First-principles data

| Formula | Space group | System | Functional | Average displacement of first-nearest-neighbor atoms away from the defect site [angstrom] | Maximum atomic displacement in the host lattice [angstrom] |
|---|---|---|---|---|---|
| Na2AgBi3S6 | #2 | point defect V_Bi⁰ (site 1 of 2), 24-atom cell | PBE | 0.128 | 0.610 |